Within TPSS, Cs3MgBr5 (cesium magnesium bromide) in I4/mcm, tetragonal is found to have a calculated band-gap energy of 4.31 eV. Within GGA-PBEsol, TiW3C2 (titanium tungsten carbide) in P6_3/mmc, hexagonal (with the lattice vectors of HfW3C2) is found to have a calculated band-gap energy of 0.00 eV. Within GGA-PBEsol, Al3PAs2 in Imm2, orthorhombic is found to have a calculated band-gap energy of 1.30 eV. Within PBE0@PBE, Bi3AsO7 in P-1, triclinic ((001) in-plane biaxial strain of +1%) is found to have a calculated band-gap energy of 3.95 eV. In experiments on CsTlCl3 (perovskite), the optical gap is 2.5 eV (approximate value). Within PBE0@PBE, cesium thallium trichloride (CsTlCl3) in Fm-3m, cubic is found to have a calculated band-gap energy of 2.32 eV. Within LDA, SnZnS2 (tin zinc sulfide) in R-3m, rhombohedral is found to have a calculated band-gap energy of 0.62 eV. Within WC, LiZnB2 (lithium zinc boride) in P-6m2, hexagonal is found to have a calculated band-gap energy of 0.00 eV. In experiments on CaTiO3 (perovskite) at ambient pressure, the band gap is 3.5 eV (approximate value). Within GGA-PBE, cubic calcium titanium trioxide (under 1.5 GPa) is found to have a calculated band-gap energy of 1.92 eV. HfTiSi4 (hafnium titanium silicide) in Amm2, orthorhombic (ε = +2% along [100], all other strain components zero) was studied in GGA-PBEsol, where its calculated band-gap energy equals 0.00 eV. Within r²SCAN, TaMo3S6Se2 in Pm, monoclinic is found to have a calculated band-gap energy of 0.00 eV. Within HSEsol, CdSnTe2 (cadmium tin telluride) in P4mm, tetragonal is found to have a calculated band-gap energy of 0.00 eV. When AlAs (F-43m) is measured, the band gap is 2.16 eV (cubic, indirect). zinc-blende aluminium arsenide was studied in GGA-PBEsol, where its calculated band-gap energy equals 1.39 eV.